r2SCAN run on B2 IrAl (space group #221), Ge incorporated on the Ir sublattice (Ge_Ir), 1 out of 16 finished: substitutional energy = 3.70 eV